We ran GGA-PBEsol on randomly placed Co atoms on Si sites in CoSi2 (space group Fm-3m) (2.9 per 100 lattice sites, or 4% of the Si sites, begun with parallel moments) and found that its average local moment magnitude is 0.03 Bohr magnetons and its highest absolute value of the atom-resolved magnetic moments mi is 0.99 Bohr magnetons.